{"formula": "Al(N(CH3)2)3I* → Al(N(CH3)2)3* + I* on the Al-terminated γ-TiAl(110) surface", "xc": "harmonic transition-state theory on rev-vdW-DF2", "remark": "this method missed its lab check on barriers", "log10 kf(200 °C) in s⁻¹": 4.9, "log10 kf(300 °C) in s⁻¹": 6.4, "log10 kf(400 °C) in s⁻¹": 7.5, "300 °C reverse rate constant per site at unit coverages, log10(k/s⁻¹)": 3.4}
{"formula": "the reaction Ti(N(CH3)2)2(NH3)Cl2* → Ti(N(CH3)2)2(HCl)(NH2)Cl* on N/Ti-terminated TiN(100)", "xc": "RPBE//rev-vdW-DF2", "remark": "this method puts whole depositions too far uphill", "reaction energy relative to isolated adsorbed species, without coadsorbate interactions [eV]": 1.37}
{"formula": "non-crystalline In–Ga–Zn oxide with [In]:[Ga]:[Zn] = 1:2:1", "case": "O atom (bonded to 1 In and 2 Ga; 2.56 Å from the defect) at an O vacancy (charge +2; the missing O was bonded to 3 Ga; nearest metals Ga at 2.5 Å, Ga at 2.6 Å, Ga at 2.8 Å, Zn at 3.5 Å and Ga at 3.6 Å)", "xc": "HSE06 on r2SCAN geometries", "remark": "such values missed their lab check; a learned potential made the glass; includes a lasting rearrangement of the glass", "¹⁷O NMR quadrupolar coupling parameter C_Q [MHz]": 5.47}
{"formula": "Si3N4/Al0.25Ga0.75N structure with polar interfaces", "case": "Si atom (bonded to 4 N at 1.64 to 1.82 Å; 2.0 Å from the defect's centre; 3.0 Å into the amorphous Si3N4 from the interface at the N face (000-1) of Al0.25Ga0.75N) at an N vacancy (charge -1; 2.3 Å into the amorphous Si3N4 from the interface at the N face (000-1) of Al0.25Ga0.75N) in a stack", "xc": "HSE06 ΔSCF", "remark": "atoms' shifts narrowly missed their lab check; one small model of the interface; includes a wider rearrangement of the stack; a bond of the stack has broken; the frozen core made Si's shifts 12% too large in test molecules", "Si 2p core-level shift with respect to the mean binding energy in the interior of a-Si3N4 without the defect [eV]": -1.46}
{"formula": "gaseous CuCl", "case": "10 Pa in 100 Pa of N2", "xc": "ωB97M-V//PBE0-D3(BJ)", "remark": "not checked against measurements; unsure, as CCSD(T) disagrees", "lg of the equilibrium fraction of formula units occurring as monomers at 100 °C": -17.0, "lg of the equilibrium fraction of formula units occurring as monomers at 200 °C": -11.6, "lg of the equilibrium fraction of formula units occurring as monomers at 300 °C": -8.2, "lg of the equilibrium fraction of formula units occurring as monomers at 400 °C": -5.9}
{"formula": "AlH2(a) → AlH(a) + H(a) on IrAl(110)-Al/Ir", "xc": "rev-vdW-DF2", "transition-state Al–H bond length for the bond being broken [angstrom]": 2.97, "ν_imag of the transition state (magnitude, slab frozen) [cm-1]": 348, "q_Bader(ads) at the TS [e]": 1.09, "zero-point energy correction to the forward activation energy [eV]": -0.06}
{"formula": "bare (001) surface of C54-TiSi2", "case": "C atom (bonded to 2 C and F, and to Si of the surface) of intact adsorbed hexafluorobutadiene, coverage 0.64 per nm²", "xc": "r2SCAN ΔSCF on r2SCAN+rVV10 geometries", "remark": "its lab check passed, but had no case like this; the thin slab distorts; the surface is metastable, as it has a lower form; at best metastable, as a reacted form is lower", "C 1s core-level binding energy relative to EF (calibrated against one experimental peak) [eV]": 286.09}
{"formula": "CoAl", "sg": "Pm-3m", "case": "free-standing 0.42 nm thick (100) film, 3 atomic layers, both faces Al-terminated, 300 K, current along [010]", "xc": "GGA-PBEsol", "remark": "not checked against measurements", "ballistic conductance per unit width G/W [G₀/nm]": 5.30, "ballistic conductance per unit cross-sectional area [×10¹⁵ S/m²]": 0.969, "bulk-normalized ballistic conductance per area": 1.99, "σ/σ_bulk in the constant relaxation time approximation with τ = τ_bulk": 2.06, "percentage of ballistic conductance carried by majority-spin electrons [%]": 60}
{"formula": "β-Si3N4(0001) termination carrying 6.0 NH2 + 6.0 NH per nm²", "case": "N atom (in C6H18HfN3; bonded to 2 H and Hf; accepting an H bond from N) of the adsorbed product of the step N-Hf(NEtMe)3* + NH3 → N-Hf(NH2)(NEtMe)2* + HNEtMe (earlier: Hf(NEtMe)4 binds at N-H and loses NEtMe as HNEtMe), coverage 0.67 per nm²", "xc": "HSE06 ΔSCF on r2SCAN+rVV10 geometries", "remark": "its lab check passed, but had no case like this; the product may have lower forms", "N 1s XPS binding energy referred to the vacuum level of the surface before adsorption and calibrated to a single measured peak [eV]": 401.24, "EB(N 1s) − EB(substrate N 1s) [eV]": 0.80}
{"formula": "Re at the Σ3 (112)[1-10] symmetric tilt grain boundary of bcc Mo", "case": "one solute atom per 0.73 nm²", "xc": "GGA-PBEsol", "remark": "the same calculation in r2SCAN missed its lab check", "impurity segregation energy from substitutional solution in bulk molybdenum, energetically most favourable site (negative if bound) [eV]": -0.15}
{"formula": "the gas-phase reaction BiCl2(OH) → BiCl2 + OH", "xc": "a collision-limit estimate on ωB97M-V//PBE0-D3(BJ)", "remark": "not checked against measurements", "upper-bound log10 k(p→∞) at 200 °C, with k in s⁻¹": -15.5, "upper-bound log10 k(p→∞) at 300 °C, with k in s⁻¹": -9.8, "upper-bound log10 k(p→∞) at 400 °C, with k in s⁻¹": -5.8}
{"formula": "nitrogen incorporated in place of oxygen in an amorphous In-Ga-O network (In-to-Ga ratio of 1 to 2)", "case": "at an O site originally bonded to Ga at 1.78 Å, In at 2.05 Å, In at 2.12 Å, Fermi level at the conduction band minimum, against ½N2 and ½O2", "xc": "r²SCAN", "remark": "a learned potential made the glass; not checked against measurements, and a related check on crystals missed; one site in one model", "E_form, charge state -1 [eV]": 4.46}
{"formula": "amorphous GaZnO_x (Ga/Zn = 1/2)", "case": "H atom (neighbours Ga at 1.55 Å (which has 3 O); nearest O at 2.77 and 2.81 Å) at an O vacancy holding one H (charge -1; as H on metal; the missing O was bonded to 2 Ga and 2 Zn; nearest metals Ga at 1.8 Å, Zn at 2.6 Å, Zn at 2.8 Å, Zn at 3.3 Å and Zn at 3.4 Å)", "xc": "r²SCAN", "remark": "such values missed their lab check, which had only other elements; a learned potential made the glass; metals trap two of the electrons, and in HSE06 such forms are almost never as stable as charge +1; includes a lasting rearrangement of the glass", "C_Q (e²qQ/h) of ²H [MHz]": 0.080, "ηQ": 0.04}
{"formula": "SiH2Cl2 adsorbed on Ni/Si-terminated NiSi(111)", "xc": "optB88-vdW//rev-vdW-DF2", "remark": "the same calculation in rev-vdW-DF2 missed its lab check", "energy of adsorption (negative = exothermic) [eV]": -0.49, "E_f [HCl(g)/SiH4(g)/H2(g) reference] [eV]": -2.13}
{"formula": "freestanding (100)-oriented tetragonal HfO2 (P42/nmc) thin film with a thickness of 8 cation layers", "case": "indexed on a 3.6 × 3.6 × 5.2 Å cell, with 3 NH3 taken up on each face per 37 Å² cell", "xc": "r2SCAN+rVV10", "remark": "not checked against measurements; some molecules are loosely bound and turn easily; sensitive to the arrangement of H", "interlayer spacing between cation layers 1 and 2 (numbered from the surface with the higher vacuum level) [angstrom]": 1.525, "interlayer spacing between cation layers 2 and 3 (numbered from the surface with the higher vacuum level) [angstrom]": 1.965, "interlayer spacing between cation layers 3 and 4 (numbered from the surface with the higher vacuum level) [angstrom]": 1.684, "interlayer spacing between cation layers 4 and 5 (numbered from the surface with the higher vacuum level) [angstrom]": 1.874, "interlayer spacing between cation layers 5 and 6 (numbered from the surface with the higher vacuum level) [angstrom]": 1.677, "interlayer spacing between cation layers 6 and 7 (numbered from the surface with the higher vacuum level) [angstrom]": 1.982}
{"formula": "WSi2 (tungsten disilicide)", "sg": "I4/mmm, #139", "case": "vacancy-assisted nickel migration, on Si's site, paired with a vacancy of Si", "xc": "RPBE on r2SCAN geometries", "remark": "not checked against measurements; a lower, disordered structure isn't counted; activation energies built on it missed their lab check", "migration energy in the (001) plane [eV]": 0.47, "upper bound on the 3D migration barrier [eV]": 2.16, "peak energy of the highest impurity–vacancy exchange step, measured from the most strongly bound impurity–vacancy pair [eV]": 0.47}
{"formula": "amorphous InGaZnO4 (cooled at 270 K/ps)", "case": "O atom (bonded to 1 In and 2 Ga; 2.92 Å from the defect) at interstitial H (charge -1; as H on metal; nearest metals Ga at 1.7 Å, In at 2.3 Å, Ga at 2.5 Å, Ga at 2.6 Å and Zn at 3.1 Å)", "xc": "r²SCAN", "remark": "such values missed their lab check; a learned potential made the glass; usually not the lowest form at this charge", "¹⁷O NMR quadrupolar coupling parameter C_Q [MHz]": 3.37, "ηQ": 0.84}
{"formula": "reaction ScCp2Cl* + Al(N(CH3)2)2* → ScCp2* + Al(N(CH3)2)2Cl* on Al/Sc-terminated Al3Sc(111)", "xc": "rev-vdW-DF2", "remark": "this method missed its lab check", "reaction barrier referenced to the separately adsorbed reactants [eV]": 0.50}
{"formula": "the gas-phase reaction AlMe2(OiPr) → AlMe(OiPr) + Me", "xc": "a collision-limit estimate on r2SCAN-D4//PBE0-D3(BJ)", "remark": "not checked against measurements", "upper-bound log10 k(p→∞) at 200 °C, with k in s⁻¹": -17.2, "upper-bound log10 k(p→∞) at 300 °C, with k in s⁻¹": -11.0, "upper-bound log10 k(p→∞) at 400 °C, with k in s⁻¹": -6.7}
{"formula": "Ru(0001) (clean surface)", "case": "reaction HfI4 → HfI3* + I*, 1.01 nm² cell", "xc": "r2SCAN+rVV10", "remark": "not checked against measurements; other bonds change too", "reaction energy to the adsorbed products relative to the separated reactants (annealed surface) [eV]": -5.75}
{"formula": "a Ga dangling bond (backed by three N) with added H near the interface of SiO2 on the polar faces of GaN", "case": "0.7 Å into the GaN from interface 1, the Ga face, (0001), of GaN against SiO2", "xc": "HSE", "remark": "one site in one model; a lower structure may be missing; the passivant doesn't stay bonded at the defect; the defect moves or rebonds away from this site; its depth differs with its charge; not checked against measurements", "passivation reaction energy relative to H2 molecules, with the Fermi level at GaN midgap (negative if exothermic) [eV]": 0.32}
{"formula": "non-crystalline In–Ga–Zn oxide with [In]:[Ga]:[Zn] = 3:1:2", "case": "O atom (bonded to 3 In and 1 Zn at 2.13 to 2.22 Å), defect-free, quenched sample 7", "xc": "r²SCAN", "remark": "such values missed their lab check; a learned potential made the glass", "¹⁷O NMR quadrupolar coupling parameter C_Q [MHz]": 4.17, "ηQ": 0.28}
{"formula": "zinc-blende SiGe", "sg": "F-43m", "case": "S on Si's site, an ordered alloy, net spin 1 μB at charge +1 and 0 μB at charge 0", "xc": "DD-r2SCAN", "total mass-weighted distortion ΔQ (+1/0) [amu^½ Å]": 0.54, "largest atom displacement on changing charge state, +1/0 [angstrom]": 0.02}
{"formula": "amorphous InGaO_x (In/Ga = 3/1)", "case": "In atom (bonded to 6 O; 3.76 Å from the defect) at interstitial H (charge -1; as H on metal; nearest metals In at 1.8 Å, In at 2.0 Å, Ga at 2.8 Å, In at 3.0 Å and Ga at 3.1 Å)", "xc": "LAK on r2SCAN geometries", "remark": "such values missed their lab check, which had only other elements; a learned potential made the glass; usually not the lowest form at this charge", "¹¹⁵In NQCC (C_Q) [MHz]": 119}
{"formula": "aqueous-phase acidic hydrolysis of the silicon–nitrogen bond by H3O⁺ in silicon nitride modeled as the Si(NH2)(OH)2-NHSiH3 cluster", "case": "3 further explicit waters, etchant at 1 mol/L, associative path", "xc": "PBE0-D3(BJ)/SMD//B3LYP-D4", "remark": "this method missed its lab check; in ωB97M-V/SMD it lies below a neighboring minimum, so is no barrier from that side", "relative free energy of the second transition structure (H transfer) at 25 °C, with the sum of the isolated reactants set to zero [kJ/mol]": -9.2}
{"formula": "grain-boundary Mo in fcc Cu, S11 (113)[1-10] symmetric tilt boundary", "case": "one solute atom per 0.85 nm²", "xc": "RPBE", "remark": "the same calculation in r2SCAN missed its lab check", "impurity segregation energy from substitutional solution in bulk copper, energetically most favourable site (negative if bound) [eV]": -0.12}
{"formula": "quartz (silica)", "sg": "P3221, #154", "case": "V(O)–V(Si) pair, charge -1, spin 1/2, about C1 symmetry, nucleus: Si with 4 O at 1.59 to 1.65 Å, 1.59 Å from the atom with the most spin", "xc": "HSE", "site spin magnetisation (Voronoi-cell integration) [electrons]": 0.005, "l = 0 projected spin population in the atom's PAW sphere [electrons]": -0.003, "local p-channel spin population (PAW-sphere projection) [electrons]": -0.001, "integrated d spin density inside the atomic PAW sphere [electrons]": 0.007}
{"formula": "ordinary Si-O bond in the near-interface region of a-SiO2 on a-InGaZnO4, model 2", "case": "2.1 Å into the amorphous SiO2 from interface 1, total charge 0, reaction: Si-O + H2 → Si-H + H-O", "xc": "r2SCAN + harmonic transition-state theory", "remark": "one path at one site in one model; may include a change elsewhere in the stack; the reactants have a lower arrangement; only H's modes are counted; no tunnelling; not checked against measurements", "kH/kD for the forward reaction at 125 °C": 1.1, "kH/kD for the forward reaction at 400 °C": 1.5}
{"formula": "the gas-phase reaction Zr(tBu)Cl3 → ZrCl3 + tBu", "xc": "a collision-limit estimate on PBE0-D3(BJ)", "remark": "not checked against measurements", "upper-bound log10 k(p→∞) at 200 °C, with k in s⁻¹": -7.4, "upper-bound log10 k(p→∞) at 300 °C, with k in s⁻¹": -2.7, "upper-bound log10 k(p→∞) at 400 °C, with k in s⁻¹": 0.6}
{"formula": "non-crystalline In–Ga–Zn oxide with [In]:[Ga]:[Zn] = 4:2:3", "case": "In atom (bonded to 5 O; 3.73 Å from the defect) at interstitial H (charge -1; as a hydroxyl; nearest metals In at 2.6 Å, In at 2.7 Å, In at 2.8 Å, In at 2.8 Å and Zn at 3.1 Å)", "xc": "r²SCAN", "remark": "not checked against measurements; a learned potential made the glass; it may ionize in a larger cell; metals trap two of the electrons, and in HSE06 such forms are almost never as stable as charge +1; includes a lasting rearrangement of the glass; without the cell's charged background, about 0.2 eV higher per unit of positive charge; with the core hole its sign may differ", "In 1s BE shift (initial state only) vs. mean In BE of the defect-free film [eV]": 0.13, "initial-state In 1s core-level binding energy shift relative to the same atom in the defect-free structure [eV]": -0.04}
{"formula": "Ti_i in amorphous Ta2N", "case": "relaxed from the largest voids, mean over sites", "xc": "r²SCAN", "remark": "this method missed its lab check; a learned potential made the glass; the glass settled further at some sites; single hops understate the barrier to diffusion", "Em of the easiest single hop [eV]": 1.49, "transition-state solution energy for the easiest hop, relative to bulk titanium [eV]": 0.66}
{"formula": "bare Si(100)-p(2×2) buckled-dimer surface", "case": "etch step CH3Cl(g) → CH3 (on 1 Si) + Cl (on 1 Si) (CH3Cl breaking its C-Cl bond), 1.18 nm² cell", "xc": "HSE06-D3(BJ)//r2SCAN+rVV10", "remark": "not checked against measurements", "adsorption energy of the unreacted molecule (negative = exothermic) [eV]": -0.70, "reaction energy from the separated reactants to the product [eV]": -3.22}